Simulation summary

BaMgO₂ in Pnma, orthorhombic, (010) slab, 8.7 Å slab
functional: GGA-PBEsol
ionisation energy: 3.73 eV

RaF2 in Fm-3m, (110) surface, 4.5 Å film
functional: r2SCAN+D4+SOC
ionisation energy: 6.78 eV

N₂OZr₂ in C2/m, monoclinic, (010) slab, 6.4 Å slab
functional: GGA-PBEsol
ionisation energy: 4.35 eV

CdHg4SSe4 in I-4m2, (100) surface, 4.3 Å film
functional: vdW-DF2
ionisation energy: 5.69 eV

GaI₄Y in C2/m, monoclinic, 2D sheet, 3-layer
functional: DFT-LDA
ionisation energy: 5.45 eV

MgPb4Se5 in C2/m, (110) surface, 12.0 Å film
functional: WC
ionisation energy: 4.70 eV

MgSSe₂Zn₂ in P3m1, trigonal, (112̄0) slab, 8.0 Å slab
functional: GGA-PBEsol
ionisation energy: 5.91 eV

Na2LiPSe4 in I-4, (100) surface, 3.6 Å film
functional: AM05
ionisation energy: 5.17 eV

Fr4TlBr5 in I4, (100) surface, 11.3 Å film
functional: HSE06 hybrid DFT
ionisation energy: 5.84 eV

14H-lead(II) iodide, 2D sheet, 4-layer
functional: HISS
ionisation energy: 6.97 eV

AlP₃ in R3̄m, rhombohedral, (0001) slab, 9.1 Å slab
functional: HSE12
ionisation energy: 6.23 eV

SSeW in Pnma, orthorhombic, 2D sheet, number of layers: 1
functional: rev-vdW-DF2
ionisation energy: 5.50 eV

Li₃O₄Os in C2/m, monoclinic, (010) slab, 5.8 Å slab
functional: r2SCAN meta-GGA
remark: not the ground state
ionisation energy: 4.86 eV

strontium zirconium selenide (SrZrSe₃) in Pnma, orthorhombic, (010) slab, 5.9 Å slab
functional: r2SCAN meta-GGA
ionisation energy: 6.09 eV

Cr₂Mg₂O₇ in C2/m, monoclinic, (110) slab, 9.9 Å slab
functional: r2SCAN meta-GGA
ionisation energy: 5.21 eV

lead(II) telluride (PbTe) in P6₃/mmc, hexagonal, (112̄0) slab, 9.0 Å slab
functional: r2SCAN meta-GGA
ionisation energy: 4.70 eV
observed: PbTe (Fm-3m): ionisation energy = 5 eV (photoemission threshold)

Mg2Cd3SeTe4 in R3m, (11-20) surface, 6.8 Å film
functional: r2SCAN meta-GGA
ionisation energy: 5.73 eV

Ruddlesden-Popper Sr3Fe2O6 in I4/mmm, (101) surface, 3.7 Å film
functional: HSEsol
remark: not the ground state; doubtful: this k-mesh is coarse for a metal
ionisation energy: 5.51 eV

AlBiO₃, (100)-oriented slab, ≈8-Å-thick layer with the outermost Bi substituted by La, indices in the ordered crystal's lattice basis
functional: GGA-PBEsol
ionisation energy: 5.64 eV

lutetium pyrosilicate (Lu₂Si₂O₇) in P2₁/c, monoclinic, (010) slab, 5.3 Å slab
functional: GGA-PBEsol
ionisation energy: 6.47 eV

AlAuBr₃Cl, S atom occupying a Br lattice site (site 2 of 3) in a sheet, 1 of 18 replaced
functional: HSE06 hybrid DFT
remark: doubtful
ionisation energy: 7.46 eV

O₅Sc₂Sr₂ in C2/m, monoclinic, (010) slab, 8.2 Å slab
functional: r2SCAN+rVV10
ionisation energy: 4.33 eV

Cs2SrSn2Se4 in C2/m, (010) surface, 4.2 Å film
functional: GGA-PBEsol
remark: doubtful: the cells may differ in a second way, such as a distortion that only some of them made, so their differences needn't come from the stated change
ionisation energy: 4.31 eV

Sr3GeO in Pnma, (001) surface, 3.5 Å film
functional: HSE06 hybrid DFT
ionisation energy: 2.66 eV

Cl₆CsI in R3̄m, rhombohedral, (112̄0) slab, 10.0 Å slab
functional: DFT-LDA
ionisation energy: 7.38 eV

GaNiO₃ in R3̄, rhombohedral, (001) slab, 8.8 Å slab
functional: GGA-PBEsol
ionisation energy: 5.30 eV

tetragonal potassium tetrahydroborate, (100) slab, 4.6 Å slab
functional: GGA-PBEsol
ionisation energy: 6.61 eV

Hf2SSe3, Te substituting for Se (site 1 of 3) in a sheet, 1 in 18
functional: HLE17
ionisation energy: 7.22 eV

BrCl₆Cs₂Cu in I4/mmm, tetragonal, (100) slab, 15.0 Å slab
functional: r2SCAN meta-GGA
ionisation energy: 6.94 eV

BGaNP in P3m1, trigonal, (112̄0) slab, 4.8 Å slab
functional: GGA-PBEsol
ionisation energy: 5.46 eV

Pt₂S₂Se₄Zr in Cm, monoclinic, 2D sheet, 2-layer
functional: DFT-LDA
remark: doubtful
ionisation energy: 5.80 eV

ULa2O6 in P-3m1, (11-20) surface, 7.8 Å film
functional: GGA-PBEsol
ionisation energy: 4.81 eV